First-principles data

| Formula | Space group | System | Theory | Remark | Result |
|---|---|---|---|---|---|
| α-alumina | - | C_i center, charge-state-specific ground-state geometry | hybrid DFT (HSE06) | a doubtful state; the supercell may bias an open shell's anisotropy; not checked against measurements | Fermi level above E_V at which the stable charge state changes between -1 and -2, for a hydrostatic volume change of -1.5% 5.517 eV; Fermi level above E_V at which the stable charge state changes between -1 and -2, for a hydrostatic volume change of +1.5% 5.405 eV; ε(-1/-2) − E_VBM at -2% biaxial (001) strain 5.583 eV; ε(-1/-2) − E_VBM at +2% biaxial (001) strain 5.165 eV; (-1/-2) charge transition level above the VBM at -1% strain under uniaxial stress along [100], most favorable defect orientation 5.515 eV; (-1/-2) charge transition level above the VBM at +1% strain under uniaxial stress along [100], most favorable defect orientation 5.430 eV |
| RuCl4 + SiH2Cl2 → Ru(SiHCl2)Cl3 + HCl (silylation, gas phase) | - | - | r2SCAN-D4//ωB97X-D3(BJ) | not checked against measurements; a ground state's spin is unsure | enthalpy change from reactants to products at 298 K -41.7 kJ mol⁻¹ |
| ditantalum nitride | P-31m | P bound to the N vacancy, most favorable of the nonequivalent N sites, P in 6-fold Ta coordination, counting the cost of creating the vacancy, chemical potentials of P from gaseous P2 and of N from its elemental phase | PBEsol on rescaled r2SCAN geometries | not checked against measurements | solution energy without ZPE correction 2.37 eV; dissolution energy with r2SCAN zero-point correction 2.43 eV |
| added sulfur atom in amorphous TiN | - | not ZPE-corrected, mean across cells | DFT (r2SCAN) | not checked against measurements; an unconverged hop may be higher; one hop may have a higher saddle; for H in metallic glasses such barriers are mostly above the measured ones; a learned potential made the glass | energy barrier to permeation per permeating atom measured from gas-phase S2 (S = 1) 1.82 eV |
| precursor complex in the gas-phase ligand metathesis of NiHCl with SiH4 giving NiH2 and SiH3Cl | - | triplet spin state | r2SCAN-D4//ωB97X-D3(BJ) | not checked against measurements | ΔH_298 with respect to the isolated reactants -50.0 kJ mol⁻¹ |
| wurtzite GaN | P63mc | B on Ga's site next to interstitial Ga, charge 0, Cs symmetry, local vibrational mode: the 3rd highest of 4, in a phonon gap | DFT (r2SCAN) | its lab check passed, but had no case like this | harmonic frequency ω 430 cm⁻¹; harmonic local-mode frequency with boron-10 substituted for the defect's boron-11 atom 435 cm⁻¹; harmonic vibrational frequency with one ¹⁴N atom 1.32 Å from the defect's B replaced by ¹⁵N 424 cm⁻¹ |
| osmium monosilicide | Pm-3m | suspended (100)-oriented film, 0.73 nm in thickness,, 5 atomic layers thick, Si-terminated top and bottom, current in the [010] direction at 300 K | RPBE on rescaled r2SCAN geometries | not checked against measurements; a lower magnetic state may have been missed; functionals differ widely on its moments | ballistic conductance divided by width (G_b/W) 9.03 G₀/nm; ballistic conductance per unit area 0.942 ×10¹⁵ S/m²; bulk-normalized ballistic conductance per area 2.07; conductivity normalised by its bulk value at the same constant τ 0.700 |
| transfer of one chlorine atom from SiHCl3* to the surface, leaving SiHCl2*, on Co/Si-terminated CoSi(100) with Si preadsorbed at an areal density of 13.7 nm⁻² | - | surface cell area 1.17 nm² | optB88-vdW//rev-vdW-DF2 | the same calculation in rev-vdW-DF2 missed its lab check on clean surfaces' barriers; the saddle is mainly another motion than the bond's breaking | activation barrier relative to the adsorbed reactant 0.63 eV; E_TS − E(separately adsorbed products) 1.74 eV; transition-state energy referenced to the vapor-phase reactant 0.08 eV |
| hafnium oxide | Pca2_1 | W_Hf center, charge -1, spin 3/2, about C1 symmetry, nucleus: W with 6 O at 2.07 to 2.23 Å, part of the defect and with the most spin | hybrid DFT (HSE06) | the electron may be partly the host's own | Voronoi atomic spin population ρ 2.236 electrons; site-projected net spin of s character (PAW sphere) 0.116 electrons; integrated p spin density inside the atomic PAW sphere 0.005 electrons; d-orbital spin population in the atom's PAW sphere 2.072 electrons; f-orbital spin population in the atom's PAW sphere 0.002 electrons |
| Al3InP4 | P-43m | Mn_i center, ordered alloy, at the chemical-potential limit that minimizes the defect formation energy, μ_Mn = -0.58 eV referenced to the element | r2SCAN with HSE06 band edges | a lower state may be missing; an unsure finite-size correction; not checked against measurements | E_form at the VBM (q = +3) 0.13 eV |
| amorphous InGaZnO4 | - | O atom (of those within 4 Å) whose 1s level changes most at an O vacancy (charge +2) | r2SCAN with half a core hole | such values missed their lab check; a learned potential made the glass; some sites include a lasting rearrangement of the glass | photon energy at which the O K-edge absorption cross-section rises to 0.25 Mb (mean of 71 sites, 1 eV broadening, calibrated on the experimental ZnO peak) 531.77 eV; O K-edge XANES onset energy (minimum across 71 sites, 0.25 Mb cross-section criterion, 1 eV broadening, energy scale aligned with the measured ZnO peak) 530.65 eV; O K-edge XANES onset energy (maximum across 71 sites, 0.25 Mb cross-section criterion, 1 eV broadening, energy scale aligned with the measured ZnO peak) 533.13 eV; spread (1 s.d.) of the X-ray absorption onset at the oxygen K edge among 71 sites 0.52 eV; average O K-edge NEXAFS onset energy (5 sites each bonded to 2 In and 1 Ga, 0.25 Mb cross-section criterion, 1 eV broadening, aligned using the experimental ZnO peak) 531.28 eV |
| AlAu | P2_1/m | N at a vacancy of Au near Au on Al's site, replacing one 2e Al atom whose nearest neighbor is Au at 2.59 Å, cell with β = 92° | DFT (r2SCAN) | may depend on the cell's size; probably only metastable against splitting into two defects | distance from the N defect atom to the nearest Au site of the perfect lattice 1.70 angstrom |